Calculated properties

EAM (force field) run on Ni5Au2 in #12, (001) biaxial strain, ε = -1% finished: volume = 12.5 Å³ per atom